Computed values

At the TASK level, Al-vacancy defect near the interface between Al2O3 and Al0.25Ga0.75N(0001) (d = 3.4 Å from interface 1 into Al0.25Ga0.75N, (0001) Ga-face of Al0.25Ga0.75N abutting Al2O3, NN: 4 N) (remark: one site in one model; a broken-symmetry spin state; the same calculation in HSE06 missed its lab check) shows a +1/0 trap level above the Al0.25Ga0.75N valence band edge of 0.16 eV.